Simulation summary

- gaseous B(NH2), name: amidoboron: binary-encounter-Bethe (BEB) theory on Hartree-Fock orbitals with an ωB97M-V threshold (remark: not checked against measurements) peak total electron-impact ionisation cross-section 4.62 Å², electron energy at the ionization cross section maximum 69 eV